clean NiSi(010) (Pnma setting, b the shortest axis), surface Ni atom (bonded to 4 Si, and to Cl of the adsorbate; 0.2 Å above the adsorbate-free surface's top heavy atom) beside intact adsorbed SiMe2Cl2, surface coverage 0.89 nm⁻² by PBEsol ΔSCF on r2SCAN+rVV10 geometries (remark: its lab check passed, but had no case like this; the thin slab distorts; the surface is metastable, as it has a lower form; at best metastable, as a reacted form is lower) → binding energy offset of the nickel 2p3/2 photoemission peak from the substrate's own peak -0.83 eV
bare TiN(100) surface, Ni atom (in C5H5Ni; bonded to 5 C, and to N of the surface) of reacted NiCp2 (split into C5H5Ni (on N) and C5H5 (on Ti)), surface coverage 0.86 nm⁻² by r2SCAN ΔSCF on r2SCAN+rVV10 geometries (remark: not checked against measurements; other products may be lower; less sure for a transition metal in a compound) → Ni 2p3/2 BE shift from Ni with 4 bonded C neighbors in Ni(CO)4 vapor (WF of the adsorbate-free surface added) -6.41 eV, Ni 2p3/2 binding-energy shift excluding final-state relaxation, with the pre-adsorption surface work function added (reference: Ni bonded to 4 C in gas-phase Ni(CO)4) -3.64 eV, final-state (FS) term of the Ni 2p3/2 CLS (ref. Ni bound to 4 C in Ni(CO)4 gas, adsorbate-free surface WF added) -2.77 eV